Simulation summary

a single Ru adatom on Cu(111) with Ti in a quarter of its top layer; GGA-PBEsol (remark: not checked against measurements; the program warned about an electronic state; the added element's arrangement is assumed); hopping diffusion barrier in the easiest direction: 0.866 eV
quartz (silicon(IV) oxide) (P3221, no. 154), Mg at the Si position paired with Ge at the Si position, charge -1, spin 1/2, about C1 symmetry, nucleus: Mg with 4 O at 1.83 to 1.97 Å, part of the defect, 1.97 Å from the atom with the most spin; HSE06 (remark: HSE06, which gave the structure, may spread the hole too far; the isotropic part lacks core polarization); principal ²⁵Mg hyperfine value (smallest in size): 3.51 MHz; principal ²⁵Mg hyperfine value (middle in size): 3.67 MHz; principal ²⁵Mg hyperfine value (largest in size): 3.99 MHz
a-GeSe2, one CH4 molecule; r²SCAN+rVV10 (remark: not checked against measurements; a learned potential made the glass; in some cells the gas only turns or shifts at the saddle, or the barrier is only a lower bound for its path, or a lower path may be missing, or counted from a lower form of the glass); barrier to diffusion (highest point of the easiest path through the glass, relative to the lowest site, median over 5 cells): 1.07 eV; barrier to diffusion with zero-point energy (highest point of the easiest path through the glass, relative to the lowest site, median over 5 cells): 1.09 eV
amorphous Ga-Zn oxide (Ga:Zn = 5:1), O atom (bonded to 2 Ga and 1 Zn; 3.98 Å from the defect) at an O vacancy (charge 0; the missing O was bonded to 3 Ga; nearest metals Ga at 1.5 Å, Ga at 1.7 Å, Ga at 2.4 Å, Ga at 3.1 Å and Ga at 3.4 Å); r²SCAN (remark: such values missed their lab check; a learned potential made the glass; the sign means little, as η is near 1); quadrupole coupling C_Q of ¹⁷O: -5.17 MHz; field-gradient asymmetry η: 0.90